Calculated properties

Calculations on Cu2MgO3 (Pmmn) with DFT (r2SCAN) yield a first-neighbor distance r(Cu–O) of 1.91 Å and a first-neighbor distance r(Mg–O) of 2.02 Å.